{"compound": "ordered MnClBr0.5I0.5", "space_group": "R3m, No. 160", "system": "+0.5% uniaxial strain along [0001]", "method": "DFT-HSE06", "largest atomic spin magnetic moment [Bohr magnetons]": 4.582}
{"compound": "Fe4N3", "space_group": "I4/mmm", "system": "spins alternating (100) planes", "method": "DFT-HSE06", "largest atomic spin magnetic moment [Bohr magnetons]": 3.138}